Compound; Functional; Result
boron-decorated Σ5(310) boundary of copper; VASP (PBEsol); "boundary energy -0.151 J/m²; segregation energy -1.49 eV per solute; segregation energy of the least bound solute -1.49 eV; boundary expansion 0.497 Å"
Σ11(113) GB in Al with two segregated C atoms; our DFT code (PBE); "boundary energy -0.143 J/m²; work of separation 1.62 J/m²; boundary expansion 0.322 Å"